According to TM, titanium triselenide (TiSe3) (P2_1/m, #11) (under +1.2% shear between [010] and [100]) (remark: doubtful: the gap is so narrow that the bands may be crossed or inverted) has a calculated minimum direct band gap of 0.095 eV.
At the r2SCAN level, InAu2Sb (R-3m, #166) shows a ΔHf of -0.10 eV atom⁻¹.
According to HSE06, Zn2Ga2O5 (R3m, #160) has a V/N of 10.9 Å3/atom.
At the r²SCAN+D3(BJ) level, calcium titanate (CaTiO3) (Imma, #74) shows a calculated electronic band gap of 2.67 eV. Experimentally, CaTiO3 (Pnma) has a band gap of 3.4 eV (ceramic, approximate).